HSE06 predicts that monoclinic CsNaI₂O₆ in Pm, No. 6 has a mean distance d_avg of the 12 nearest atoms from the Na site of 3.153 Å.